Simulation summary

At the GAM level, Cd6Zn2Se5Te3 (P3m1) (remark: doubtful: the gap is so narrow that the bands may be crossed or inverted) shows a calculated band gap of 0.0 eV. According to rev-vdW-DF2, TiAg (P4/mmm) has a c13 of 96.86 GPa, a c33 of 179.4 GPa, a c44 of 69.33 GPa, a Voigt-Reuss-Hill Poisson ratio ν_VRH of 0.359, an isotropic aggregate V_P of 4.664 km/s and a shear sound speed (polycrystalline) of 2.187 km/s. According to DFT (LDA), FeAg3 (Pm-3m) (remark: not the ground state) has an E_f of 0.4 eV per atom. At the DFT (r2SCAN) level, YIn2Hf3C5N (P1) shows a cell volume per atom of 14 Å³ per atom. According to DFT (LDA), CrPt3 intermetallic (I4/mmm) (up-up-down-down antiferromagnetic order) has a density of states N(E) averaged over approximately E_F ± 0.4 eV of 1.103 states/eV per atom, a maximum spin magnetic moment on a single atom of 1.988 μB and a magnetic energy difference ΔE vs. the FM-start calculation of -27.80 meV per Cr atom. In experiments on CrPt3 (Pm-3m), the ordered moment is 2.22 μB (for Cr, 300 K, ordered alloy). At the DFT (r2SCAN) level, Ni3Sb2 (nickel antimonide) (Ibam) (biaxially strained by +2% in the (001) plane, cell otherwise fixed) shows a density of states N(E) averaged over approximately E_F ± 0.2 eV of 0.454 states/eV per atom, a strain energy per atom of 9.668 meV/atom and an avg. in-plane stress (+ = tension) of 4.593 GPa. At the DFT (PBEsol) level, Zr2VRh3 intermetallic (Immm) shows a density of states N(E) averaged over approximately E_F ± 0.2 eV of 0.937 states/eV per atom. At the OFR2 level, Y2TaNbO8 (yttrium tantalum niobium oxide) (P2) shows a harmonic average of the effective mass of holes over crystal directions of 1.798 m_0 and a median optical transition energy of 8.213 eV. According to DFT (LDA), VMoP2 (vanadium molybdenum phosphide) (P-6m2) (remark: doubtful: it includes the strain energy of another functional's geometry) has an E_f of -0.8 eV per atom. According to DFT (PBEsol), NaLiInGaS4 (C2) has a ρ of 3.051 g/cc, an average nearest-neighbor distance of 2.368 Å, a unit cell dimension a of 8.351 Å, a cell parameter along the b axis of 10.86 Å, a c of 13.03 Å and a conventional unit-cell parameter β of 108.7 °. According to hybrid DFT (HSE06), Y6ScAlN8 (yttrium scandium aluminum nitride) (P2/m) has an E_f of -1.7 eV per atom. According to DFT (LDA), YFeB (P4/nmm) (remark: doubtful) has a frequency of the lowest Γ-point optical mode (negative values denote imaginary frequencies) of 111.6 cm-1. According to PBEsol+SOC, Mn2Fe5Pt3 intermetallic (P2/m) (in the unit cell of Mn2Fe5Ni3) (remark: doubtful) has a magnetic moment of 0.5 μ_B/atom. At the DFT (LDA) level, In7Te (indium telluride) (Fm-3m) (under uniaxial strain of -1.5% in the [110] direction) (remark: doubtful: the k-mesh, or the interpolation on it, may be too coarse) shows a density of states N(E) averaged over approximately E_F ± 0.2 eV of 0.377 states/eV per atom. At the DFT (r2SCAN) level, NbPt6Zn intermetallic (P4/mmm) shows a ρ of 18.10 g/cc, an average nearest-neighbor distance of 2.771 Å, a unit cell dimension a of 3.955 Å, a c of 7.793 Å and an average distance from the Nb site to its 12 nearest neighbors of 2.776 Å. At the DFT (r2SCAN) level, Ga4Al3P2As5 (Imm2) shows an effective mass of electrons of 0.23 m_0. According to SevenNet-l3i5 (machine-learned potential), Cs3SO4H (P-43m) has an isotropic aggregate V_P of 3.202 km/s, a shear sound speed (polycrystalline) of 1.767 km/s and a Debye temperature from elastic constants of 202.2 K. At the PET-OMAD-S (machine-learned potential) level, K2SrCdSb2 (potassium strontium cadmium antimonide) (P-4m2) shows a cell volume per atom of 36 Å³ per atom. According to PET-OMat-S (machine-learned potential), KAgCl3 (potassium silver chloride) (R-3c) (+0.8% biaxial strain parallel to (0001)) has a strain energy per atom of 0.460 meV/atom and an avg. in-plane stress (+ = tension) of 0.343 GPa. At the DFT (PBEsol) level, In3AlP2As2 (P3m1) shows a cell volume per atom of 25 Å³ per atom. According to SevenNet-0 (machine-learned potential), Zr8C4O (P-4m2) has a cell volume per atom of 16 Å³ per atom. At the PET-OMAD-S (machine-learned potential) level, ScNbN2 (P-6m2) shows a cell volume per atom of 11 Å³ per atom. At the HSE06+D3(BJ) level, C4H4I2HgN2 (C2/c) shows a calculated minimum direct band gap of 2.844 eV, a VRH shear modulus G of 4.10 GPa, a polycrystalline Young's modulus (Hill) of 10.73 GPa, a Voigt-Reuss-Hill Poisson ratio ν_VRH of 0.308, an isotropic aggregate V_P of 1.889 km/s and a shear sound speed (polycrystalline) of 0.994 km/s. At the DFT (r2SCAN) level, Mo4IrRhCu2 intermetallic (P4/mmm) shows a c33 of 384.3 GPa, a c44 of 105.2 GPa and a Voigt-Reuss-Hill Poisson ratio ν_VRH of 0.386. According to DFT (r2SCAN), WTiO4 (I41md) (+1.6% biaxial strain in the (001) plane) has a unit cell dimension a of 6.832 Å, a c of 5.708 Å, a ρ of 7.373 g/cc, an average nearest-neighbor distance of 1.978 Å, a shortest Ti–neighbor distance in the first coordination shell of 1.976 Å and a largest Ti–ligand distance in the first coordination shell of 2.097 Å. At the DFT (PBEsol) level, LiCuS (lithium copper sulfide) (Cmcm) shows a cell volume per atom of 14 Å³ per atom. According to DFT (r2SCAN), AlMo5 intermetallic (Cmmm) has a cell volume per atom of 15 Å³ per atom. According to DFT (r2SCAN), Mg5Zn3S8 (magnesium zinc sulfide) (Pm) has an effective mass of electrons of 0.25 m_0. At the hybrid DFT (HSE06) level, Ag3Zn2F7 (I4/mmm) (at 4 GPa) shows a calculated band gap of 3.2 eV. At the MS-PBEl level, CoAuCu2In8 (I4/mmm) shows a cell volume per atom of 21 Å³ per atom. According to DFT (r2SCAN), HgAsP (R3m) has an E_f of 0.0 eV per atom. At the DFT (LDA) level, MnBiO4 (I41/amd) (spins up-up-down-down) shows a maximum spin magnetic moment on a single atom of 1.562 μB and an energy relative to the ferromagnetically initialized state of 2.536 meV per Mn atom.